Computed values

Formula	Case	Method	Remark	Result
vacancy-compensated La-doped Pca2₁ HfO2, La on 12.5% of cation sites and vacancies on 3.12% of O sites	ε_xx = ε_yy = +2% referred to the polar phase's (001) plane, this phase's own lowest-energy orientation, one SQS realization, Hf28La4O62	r²SCAN+rVV10	-	effective coordination number of La 7.1; mean bond length of La 2.436 Å; effective coordination number of Hf 6.3; mean bond length of Hf 2.128 Å; effective coordination number of O 3.1; mean bond length of O 2.142 Å
Hf0.5Zr0.5O2 in the tetragonal P42/nmc phase with 6.25% lanthanum and 3.12% tungsten substitution on the cation sublattice	unstressed, disorder represented by a single Zr15Hf14La2WO64 quasirandom cell	r²SCAN+rVV10	-	effective coordination number of La 7.8; mean bond length of La 2.417 Å; effective coordination number of Hf 6.6; mean bond length of Hf 2.134 Å; effective coordination number of Zr 6.7; mean bond length of Zr 2.155 Å
vacancy-compensated La-doped Pca2₁ ZrO2, La on 12.5% of cation sites and vacancies on 3.12% of O sites	ε_xx = ε_yy = -2% referred to the polar phase's (001) plane, this phase's own lowest-energy orientation, one SQS realization, Zr28La4O62	r²SCAN+rVV10	the best-oriented polar phase is strongly distorted	effective coordination number of La 7.3; mean bond length of La 2.420 Å; effective coordination number of Zr 6.5; mean bond length of Zr 2.135 Å; effective coordination number of O 3.3; mean bond length of O 2.150 Å
vacancy-compensated La-doped Pca2₁ HfO2, La on 6.25% of cation sites and vacancies on 1.56% of O sites	ε_xx = ε_yy = +2% referred to the polar phase's (001) plane, this phase's own lowest-energy orientation, one SQS realization, Hf30La2O63	r²SCAN+rVV10	-	effective coordination number of La 6.5; mean bond length of La 2.400 Å; effective coordination number of Hf 6.5; mean bond length of Hf 2.135 Å; effective coordination number of O 3.3; mean bond length of O 2.140 Å
rutile TiO2 with 2 La for Ti and 2 interstitial Li in 8 formula units	lowest arrangement found, stress-free, space group P1	r²SCAN+rVV10	not checked against measurements; the rutile cell is partly reconstructed; another form of the cell is lower in this method	effective coordination number of La 6.8; largest displacement of La from its ideal site 0.84 Å; largest displacement of O from its ideal site 1.13 Å; mean bond length of Li 2.007 Å; shortest bond of Li 1.911 Å; effective coordination number of Li 4.4